crystal; space group; functional; remark; ΔE relative to the I-42m configuration [meV per atom]
Li2 Mo1 Na1 O4; I-4, #82; LAK; doubtful: it includes the strain energy of another functional's geometry; 20.53